First-principles data

compound; space group; case; functional; pair binding energy (positive means attraction) for EF at the VBM [eV]; pair binding energy (positive means attraction) for EF at midgap [eV]; pair binding energy (positive means attraction) for EF at the CBM [eV]; pair binding energy (positive means attraction) for neutral defects [eV]
diamond cubic Si; Fd-3m; N_Si–Bi_Si pair; HSE06; 0.37; 1.41; 1.72; 1.94